formula; case; functional; isotropic ¹¹B hyperfine coupling a [MHz]; axial ¹¹B hyperfine coupling b (A∥ = a + 2b) [MHz]; quadrupole coupling eQVzz/h of ¹¹B [MHz]; net spin on the atom (in its Voronoi cell) [electrons]
c-boron nitride; defect pair of a missing B atom and H in an interstitial position, charge 0, spin 1, about C3v symmetry, nucleus: B with 4 N at 1.53 to 1.58 Å, 1.53 Å from the atom with the most spin, mean of 6 alike; DD-PBE0 on HSE06 geometries; -6.98; 1.39; -0.32; -0.002